Simulation summary

crystal & space group & case & functional & remark & result \\
\hline
monoclinic HfO₂ & - & Mo replacing Hf, charge -1, spin 3/2, about C1 symmetry, nucleus: Hf with 7 O at 2.05 to 2.26 Å, 3.38 Å from the atom with the most spin & DD-PBE0 on HSE06 geometries & - & atomic spin population (Voronoi partitioning) 0.003 electrons \\
zircon-type ZrSiO₄ & - & Gd replacing Si & G₀W₀@r2SCAN + r2SCAN relaxation energies & the carriers may be the host's own; a charge may not be stable; the host's gap may be too narrow; the carriers probably lie mostly on the host's atoms; not converged with the cell's size; not checked against measurements; 4f levels left out & (3+/2+) thermodynamic transition level above the valence band edge 0.76 eV \\
antipolar orthorhombic (Pbca) Hf0.5Zr0.5O2 with Fe on 18.8% of the cation sites and compensating vacancies on 4.69% of the O sites & - & stress-free, one quasi-random Hf13Zr13Fe6O61 cell & LDA & not checked against measurements & shortest cell edge in the pseudocubic setting 4.946 Å; b_pc (a_pc ≤ b_pc ≤ c_pc) 5.003 Å; longest pseudocubic axis 5.153 Å \\
H₂Se adsorbed on Si(100)-(2×1) with one OH and one H per dimer, all OH on the same side of the row & - & adsorbed without dissociation, 0.85/nm² & r2SCAN+rVV10 & not checked against measurements & adsorption energy E_ads (negative = exothermic) -0.39 eV \\
amorphous Si3N4 with 4.3 NH2 and 4.3 NH per nm² & - & full inhibitor layer of benzotriazole (bound by benzotriazole + NH2* → C6H4N3* + NH3), 1.16 nm² cell, 3.4 molecules per nm² & r2SCAN+rVV10 & one patch of a glass that a learned potential made; the slab has a lower form & E_HOMO − E_vac of the slab -4.93 eV; lowest unoccupied level of the slab relative to vacuum -2.27 eV \\
monoclinic Hf₀.₅Zr₀.₅O₂, space group P21/c, with Sc on 3.12% and P on 3.12% of cation sites & - & zero stress, one Hf₁₅Zr₁₅ScPO₆₄ special quasirandom structure (SQS) & r2SCAN+rVV10 & not checked against measurements & mean high-frequency relative permittivity 4.65 \\
Ni(CH₃N(CH₃)CH₂C(CH₃)O)* → Ni* + CH₃N(CH₃)CH₂C(CH₃)O* over the Al/Ni-terminated NiAl (110) surface & - & - & rev-vdW-DF2 & this method puts whole depositions too far uphill & reaction energy for separately adsorbed reactants and products 0.29 eV \\
short-circuited W(110)/Hf₀.₅Zr₀.₅O₂(001)/W(110) capacitor with a polar Pca2_1 film & - & 8 cation planes thick, ordered alloy, bcc W strained to fit the film, abrupt single-domain model, polarization counted from cubic fluorite, with 1/2 O added and 1/2 H added for each outermost cation at its top interface, at the top electrode & LDA on r2SCAN+rVV10 geometries & the same calculation in r2SCAN+rVV10 missed its lab check; includes any change in the interface's bonding & n-type SBH difference between polarization states (away from minus toward the electrode) 0.01 eV \\
surface-bound Ta[N(CH₃)₂]5 on Al₃Ta(110) with aluminum termination & - & - & optB88-vdW//rev-vdW-DF2 & the same calculation in rev-vdW-DF2 missed its lab check & E_ads (negative if bound) -1.06 eV; ΔE_f [Ta(s), CH₄(g), NH₃(g), H₂(g) reference] 6.97 eV \\
CaSi & Cmcm & interstitial Si & r²SCAN & not checked against measurements; a lower path may exist; uses lower magnetic states in which it wasn't relaxed & activation volume of migration along the b axis -10.7 Å³; effective attempt frequency ν* from the Vineyard formula, b direction 27 THz; unstable-mode frequency (magnitude) at the saddle point for diffusion along the b axis 2.2 THz \\
decomposition CHNH₂* → CHNH* + H* over Si-terminated IrSi(011), indexed with b < a < c & - & - & optB88-vdW//rev-vdW-DF2 & not checked against measurements & reaction energy for separately adsorbed reactants and products -0.35 eV \\
rhombohedral Sb2Te3 & R-3m & Sn on Te's site, on the 6c site with 3 Sb neighbours at a mean 3.00 Å & r2SCAN+rVV10 & - & nearest-neighbor Sn-Sb distance (charge state -2) 2.96 Å; off-center distance of the Sn dopant, charge state -2 0.48 Å \\
dissociative attachment (e + GaS → Ga⁻ + S, gas phase) & - & - & ωB97M-V//ωB97X-D3(BJ) & not checked against measurements; an atom's spin-orbit lowering may be too small & thermochemical reaction threshold ΔE(0 K) 3.33 eV \\
the third transition state in the aqueous cleavage of the Si-F bond of Si(OSiH3)(OH)2-F (a cluster model of fluorinated SiO2) by water & - & 3 further explicit waters, in pure water, associative path; at this point: Si-F breaks & B3LYP-D4/C-PCM & - & Si–F_LG distance (LG: leaving group) 2.302 Å; imaginary frequency (absolute value) 203 1/cm \\
cubic TiSrO₃ & Pm3̄m & Al replacing Ti & r2SCAN with HSE06 band edges & a further charge may be stable; this method missed its lab check & only stable charge state q -1 e \\
α-SiO₂(0001) (quartz) bearing 9.7 geminal Si-OH groups per nm² & - & ordered monolayer of the aminosilane C10H17NSi (O-H* + R-SiMe2(NMe2) → O-SiMe2R* + HNMe2, R = phenyl), coverage 1.95 molecules nm⁻², 2 per surface cell & rev-vdW-DF2 & this kind of calculation missed its lab check & height of the monolayer's topmost atom above that of the uncoated surface, excluding hydrogen atoms 4.8 Å \\
rs-Al₀.₇₅Sc₀.₂₅N doped with 12.5 cat.% Mg and compensated by V_N on 4.17% of the N sites & - & zero stress, one Al₃₀Sc₁₂Mg₆N₄₆ special quasirandom structure (SQS) & r²SCAN & not checked against measurements & lattice parameter a 4.221 Å \\
gaseous AlF2⁻ & - & singlet, anion of: aluminium difluoride & ωB97X-D3(BJ) & - & energy of zero-point vibrations 0.095 eV \\
isolated system of one neutral phosphorus atom and one neutral tantalum atom & - & head-on impact, CM-frame energies, lowest electronic state obtained & scalar-relativistic MP2 & not checked against measurements; lacks spin-orbit coupling, which matters here; less sure, as one determinant describes the pair poorly & r_min at 100 eV 1.040 Å \\
an extra Rh atom in organosilicate glass (SiCOH) with one methyl group to each Si & - & charge +1, mean over cells' lowest sites & r²SCAN & this method missed its lab check; the glass is a bond-switching model & distance from Rh to its nearest neighbor 2.09 Å \\
Cl replacing Cu at the (211) twin in θ CuAl₂ & - & Γ = 1/0.74 atoms/nm² & RPBE & not checked against measurements; the solute relaxes over 1 Å off that site & minimum segregation energy over all sites, relative to a substitutional site in bulk CuAl₂ (negative if bound) -0.67 eV \\
O vacancy with 2 La substituting for 2 neighboring Hf near the a-HfO₂/a-In₂O₃ interface & - & distance from interface 1 into the amorphous HfO₂: 1.0 Å & r²SCAN & one site in one model; the same calculation in HSE06 missed its lab check & (+2/0) charge transition level above the a-In₂O₃ VBM 0.55 eV \\
gas-phase dissociation TiCp(NH2)⁻ → TiCp⁻ + NH2 & - & - & ωB97M-V//ωB97X-D3(BJ) & not checked against measurements; a ground state's spin is unsure; spin-contaminated; more diffuse functions might bind the anion more; the ion is at best metastable & dissociation energy D_0 3.74 eV \\
gas-phase dissociative electron attachment e⁻ + HfF4(NHMe2) → HfF3(NHMe2) + F⁻ & - & - & B2GP-PLYP-D3(BJ)//ωB97X-D3(BJ) & not checked against measurements & thermochemical reaction threshold ΔE(0 K) 3.69 eV \\